Simulation summary

At the AM05 level, Nb3Pd2 [I4/mmm] (+3% biaxial strain in the (001) plane, other dimensions held) shows a calculated band gap of 0.00 eV.